According to r2SCAN+rVV10, CdSnO2 (space group P4/nmm) has an atomic volume of 15.9 Å^3/atom.
According to PBEsol, Co2Ni2As3P (space group Pmm2, no. 25) (at 5 GPa) has a cell length a of 3.488 Å, a cell parameter along the b axis of 4.879 Å, a cell length c of 6.007 Å, a ρ_calc of 7.974 g/cm3, an average distance from each atom to its closest neighbor of 2.308 Å and a shortest center-to-vertex distance in the Ni coordination polyhedron of 2.326 Å.
According to PBEsol, IrRhNiAl3 (space group P4mm, no. 99) (remark: doubtful) has an intraband plasma energy for polarisation parallel to the c axis of 4.555 eV.
According to PBE+D3(BJ), MoSnS4 (space group P-6m2, no. 187) (remark: doubtful: the gap is so narrow that the bands may be crossed or inverted) has a theoretical bandgap of 0.11 eV.
According to Tersoff (force field), 4H-silicon has a softest optical mode frequency at q = 0 (negative if unstable) of 107.8 1/cm.
According to LDA, WMoTe4 (space group P-6m2) (-2.25% biaxial strain in the (0001) plane) has a theoretical min. direct gap of 1.072 eV.
According to GFN1-xTB (tight binding), IrCo3Si4 (space group R3) (-2% biaxial strain in the (0001) plane) has an atomic volume of 12.1 Å^3/atom.
At the SevenNet-l3i5 (machine-learned potential) level, Ca2CdZnSe4 (space group P4/mmm) shows an atomic volume of 24.4 Å^3/atom.
At the PBEsol level, MgSnCTe (space group R3m, no. 160) shows a ρ_calc of 4.868 g/cm3, an average distance from each atom to its closest neighbor of 2.313 Å, a cell length a of 3.953 Å, a cell length c of 21.38 Å and an average Te-site bond length (4 nearest neighbors) of 2.925 Å.
According to PBEsol, Ge5Si9 (space group R3m) (+0.5% biaxial strain in the (10-10) plane) has an energy relative to the unstrained structure of 0.562 meV/atom and a direction-averaged in-plane stress σip (positive for tension) of 0.888 GPa.
At the MACE-MPA-0 (machine-learned potential) level, GaBNAs (space group P3m1, no. 156) shows a softest optical mode frequency at q = 0 (negative if unstable) of 102.2 1/cm.
At the PBE+D3(BJ) level, Zn5S2Se2Te (space group I-4m2, no. 119) shows an atomic volume of 22.5 Å^3/atom.
Experimentally, ZnS (hexagonal (C6v)) has an electron mass of 0.28 m_e (single crystal). At the LDA level, 10H-zinc sulfide shows an effective mass of electrons of 0.15 mₑ.
According to MACE-MPA-0 (machine-learned potential), MgZn4CoO6 (space group P3m1, no. 156) (remark: not the ground state) has a softest optical mode frequency at q = 0 (negative if unstable) of 52.52 1/cm.
At the LDA (VWN) level, KTiH3 (space group Pm-3m, no. 221) (remark: not the ground state) shows a net spin moment of 0.00 μB per atom.
At the optB88-vdW level, Pb2SeCTe5 (space group P3m1, no. 156) shows a theoretical bandgap of 0.00 eV.